AuCr<sub>2</sub>SbO<sub>4</sub> [R3] by r2SCAN+U+rVV10 -> computed E<sub>gap</sub> 0.00 eV
CsMg(BF4)3 [R-3c] by G0W0 with the Bethe-Salpeter equation (from r2SCAN) -> computed G0W0+BSE optical gap 11.68 eV, lowest G₀W₀-BSE excitation energy at Q = 0 11.68 eV, computed E<sub>b</sub> of the optical-gap exciton 1.83 eV
In16O23(O2) [P1], no spin by r²SCAN -> heat of formation -1.77 eV/atom
MgAl<sub>3</sub>O [P4/mmm] by r²SCAN -> heat of formation -0.95 eV/atom
Hf6CrMn3Ga2N2 [R-3m] by r²SCAN -> heat of formation -0.79 eV/atom
Cu<sub>2</sub>CoScO<sub>5</sub> [Pna2<sub>1</sub>] by r2SCAN+U -> heat of formation -1.72 eV/atom
Y<sub>3</sub>InN<sub>4</sub> [R-3m] by r²SCAN -> heat of formation -1.45 eV/atom
Sr<sub>5</sub>GeAs<sub>2</sub> [Pnma] by r²SCAN -> atomic volume 38.7 Å3/atom
RaSnWO6 [P63/mmc] by r²SCAN -> atomic volume 13.9 Å3/atom
LaFeN<sub>2</sub> [I-42d] by r²SCAN -> atomic volume 14.3 Å3/atom
YW<sub>4</sub>B [Cmcm] by r²SCAN -> magnetic moment 0.00 μB per atom
YAu3P2 [C2/m] by PET-MAD, harmonic, on a structure that the potential relaxed and DFT didn't -> wavenumber of the lowest-lying q = 0 optical phonon computed with an ML potential (negative for an unstable mode) 54 cm^-1, highest Γ-point phonon frequency without LO-TO splitting (machine-learning potential) 325 cm^-1, minimum phonon frequency over cell-doubling q-points with a machine-learned interatomic potential (negative values denote imaginary frequencies) 19 cm^-1, MLIP minimum phonon frequency ω<sub>min</sub> (negative if imaginary, otherwise 0) 0 cm^-1, maximum phonon frequency (machine-learning potential) 344 cm^-1, MLIP-predicted mean phonon wavenumber 152 cm^-1
La2NiCoO6 [P21/c] by r2SCAN+U -> computed E<sub>gap</sub> 0.51 eV
ScMoSbO6 [P21] by r2SCAN+rVV10 -> heat of formation -2.44 eV/atom
Ag<sub>2</sub>PtZrO<sub>5</sub> [C2/m] by r²SCAN -> atomic volume 15.7 Å3/atom
TiFe<sub>4</sub>Si<sub>3</sub> [R-3m] by a learned potential, on a structure that the potential relaxed and DFT didn't -> MLIP-relaxed volume (no DFT relaxation) 10.85 Å3/atom, energy of formation ΔE<sub>f</sub> from a machine-learned interatomic potential at the geometry optimized with that potential rather than DFT -0.482 eV/atom, ML-potential decomposition energy (negative if stable, structure relaxed by the potential and not by DFT) 11 meV per atom
SrYGaTe<sub>4</sub> [C2/m] by r²SCAN -> heat of formation -1.30 eV/atom
LaAlSiS<sub>5</sub> [P3<sub>1</sub>] by r2SCAN+rVV10 -> magnetic moment 0.00 μB per atom
Ca<sub>2</sub>C<sub>2</sub>Te [R-3m], (10-14) slab by r²SCAN -> surface formation energy 0.17 J/m2
RbNaS<sub>2</sub> [P-62m] by HSE -> computed smallest valence-to-conduction band separation at the same k-point 2.54 eV, bandgap calculated with spin–orbit coupling (SOC) 2.28 eV
LiBaBi [P6<sub>3</sub>/mmc] by r2SCAN+rVV10 -> computed E<sub>gap</sub> 0.92 eV
MnFe<sub>3</sub>O<sub>2</sub>(PO<sub>4</sub>)<sub>2</sub> [C2] by r2SCAN+U -> shear modulus G 59 GPa, elastic modulus (E) 156 GPa
CoNi<sub>3</sub> [Pmma] by r²SCAN -> shear modulus G 93 GPa, elastic modulus (E) 245 GPa
Ba<sub>2</sub>ThZr<sub>4</sub>N<sub>8</sub> [I4/mmm] by r²SCAN -> shear modulus G 74 GPa, elastic modulus (E) 192 GPa
terbium trihydride (TbH<sub>3</sub>) [Pmma] by r²SCAN (remark: 4f levels left out) -> computed smallest valence-to-conduction band separation at the same k-point 1.40 eV
Na<sub>3</sub>Pd<sub>2</sub>AuSe<sub>4</sub> [Cm] by r²SCAN -> magnetic moment 0.00 μB per atom
LaRuSi [P4/nmm] by r2SCAN+rVV10 -> heat of formation -0.84 eV/atom
GdIn<sub>3</sub>O<sub>6</sub> [Pca2<sub>1</sub>] by r²SCAN -> mass density 7.59 g cm⁻³, decomposition energy (negative if stable) 36 meV per atom, cohesive energy per atom 5.11 eV/atom
YTi3N5 [P-1] by r²SCAN -> magnetic moment 0.00 μB per atom
CuTa<sub>2</sub>Se<sub>5</sub> [P2<sub>1</sub>/m], spin-restricted by r2SCAN+rVV10 -> mass density 7.72 g cm⁻³, cohesive energy per atom 5.04 eV/atom, DOS at the Fermi level 0.344 per eV per atom
MgTa<sub>2</sub>Mn [P4/mmm] by r²SCAN -> heat of formation 0.21 eV/atom
alpha-quartz-type FePO4 [P3121], start: r²SCAN by spin-polarised G0W0 from r2SCAN (with r2SCAN+U's spin-orbit coupling added) -> QP gap E<sub>g</sub> (G0W0/r2SCAN, with spin-orbit interaction) 4.50 eV, conduction band edge spin splitting (r2SCAN+G0W0 with SOC) 0.00 eV, E(lowest empty d) − E<sub>CBM</sub> (G₀W₀/r²SCAN + SOC) 0.00 eV